First-principles data

Compound & System & Functional & Remark & Result \\
\hline
clean Ir(111) & Ti atom (bonded to 4 O) of intact adsorbed Ti(OiPr)4, coverage 0.63 per nm² & r2SCAN ΔSCF on r2SCAN+rVV10 geometries & not checked against measurements; less sure for a transition metal in a compound & core-level Ti 2p3/2 binding-energy shift (relative to Ti bonded to 4 O in gaseous Ti(OiPr)4, after adding the adsorbate-free surface's work function) -0.58 eV; initial-state part of the Ti 2p3/2 shift (relative to Ti bonded to 4 O in gaseous Ti(OiPr)4, after adding the adsorbate-free surface's work function) 2.63 eV; final-state (screening) part of the Ti 2p3/2 shift (relative to Ti bonded to 4 O in gaseous Ti(OiPr)4, after adding the adsorbate-free surface's work function) -3.21 eV \\
hydroxylated anatase TiO$_{2}$(001) surface (4.7 terminal OH/nm²) & surface Ti atom (bonded to 5 O, and to O of the adsorbate; 1.5 Å below the adsorbate-free surface's top heavy atom) beside the adsorbed product of the step O-H* + Ti(OMe)4 → O-Ti(OMe)3* + MeOH, coverage 0.78 per nm² & r2SCAN ΔSCF on r2SCAN+rVV10 geometries & its lab check passed, but had no case like this; the real surface's full reconstruction is left out; the product may have lower forms; less sure for a transition metal in a compound & XPS chemical shift of Ti 2p3/2 from the substrate component -0.11 eV; Ti 2p3/2 CLS in the initial-state approximation, relative to the substrate peak -0.14 eV; Ti 2p3/2 core-level shift from the substrate line (final-state part only) 0.03 eV \\
hydroxylated monoclinic HfO$_{2}$($\bar{1}$11) surface (2.3 terminal OH/nm², 2.3 bridging OH/nm²) & Ti atom (bonded to 4 O, and to O of the surface) of intact adsorbed Ti(OMe)4, coverage 0.76 per nm² & r2SCAN ΔSCF on r2SCAN+rVV10 geometries & not checked against measurements; a bond of the surface opens; less sure, as electrons probably drifted into a level that the hole pulls down; less sure for a transition metal in a compound & core-level Ti 2p3/2 binding-energy shift (relative to Ti bonded to 4 O in gaseous Ti(OMe)4) 0.60 eV; final-state (screening) part of the Ti 2p3/2 shift (relative to Ti bonded to 4 O in gaseous Ti(OMe)4) -1.48 eV \\
pristine TiN(100) & surface Ti atom (bonded to 5 N, and to Cl and Ti of the adsorbate; level with the adsorbate-free surface's top heavy atom) beside the adsorbed product of the step TiCl4 → TiCl3* + Cl*, coverage 0.86 per nm² & r2SCAN ΔSCF on r2SCAN+rVV10 geometries & its lab check passed, but had no case like this; not fully relaxed in its magnetic state; the product may have lower forms & XPS chemical shift of Ti 2p3/2 from the substrate component -0.10 eV; Ti 2p3/2 CLS in the initial-state approximation, relative to the substrate peak -0.10 eV; Ti 2p3/2 core-level shift from the substrate line (final-state part only) 0.00 eV \\